Cu3Mg2In3Si4S16 (space group P-4) by r2SCAN -> formation enthalpy -0.8 eV atom⁻¹
Pt1 Rh1 Sb2 (space group P6̄m2) by OFR2 -> formation enthalpy -0.4 eV atom⁻¹
antiperovskite Ca3SnO (space group Pm-3m) by r2SCAN -> formation enthalpy -1.8 eV atom⁻¹
Al2 Rh1 Zn1 (space group P3̄m1) by r2SCAN -> formation enthalpy -0.6 eV atom⁻¹
N8 Sc4 W1 Y2 (space group C2/m) by r2SCAN -> formation enthalpy -1.7 eV atom⁻¹
silver antimony sulfide (space group Pnma) by r²SCAN+rVV10 -> formation enthalpy -0.2 eV atom⁻¹; vs measured: AgSbS2 (phase not stated): formation enthalpy = -103 kJ/mol (298 K, EMF)
tetragonal Ni₁₂P₅ by r2SCAN -> formation enthalpy -0.5 eV atom⁻¹
H1 K1 Li1 Sb1 (space group P4/nmm) by r²SCAN+rVV10 -> formation enthalpy -0.4 eV atom⁻¹